Compound; Symmetry; System; Theory; Remark; Electron effective mass m* [mₑ]
ordered Cs₀.₅Rb₀.₅Cl₀.₅I₀.₅; P4mm; under biaxial strain of -2.4% in the (001) plane; PBEsol; -; 0.38
Sr2HfTiO6; Amm2; -; PBEsol; -; 2.92
YSi₂NbO₈; I4̄m2; -; PBEsol; doubtful; 2.12
ordered PbZr₀.₅Ti₀.₅O₃; Amm2; under biaxial strain of -2.25% in the (001) plane; PBE+U; -; 0.34